AlOs₄Hf₂Sb in #123, (1 0 0) face by r2SCAN (remark: may be polar) → surface energy 2.41 J/m²